Task: estimate the r2SCAN+rVV10 result for the band of the antisymmetric Si-O stretch of O bonded to two Si (one mode per cell) at the reacting site after the step O-H* + SiMe3Cl → O-SiMe3* + HCl on a-SiO2 surface at a coverage of 4.1 OH/nm² (cell area 1.5 nm²) (remark: one small patch, and a learned potential made the glass; the product may have lower forms).
Answer: mean length of the stretching bonds 1.616 Å and Cartesian force constant between the bond's two atoms (along the bond) 27.0 eV/Å²